## Hf3TiTa4Ge4 (space group I4mm)
AM05 results
remark: doubtful: it includes the strain energy of another functional's geometry
mixing energy relative to HfTaGe and TiTaGe in the P4/nmm structure: 8.266 meV per atom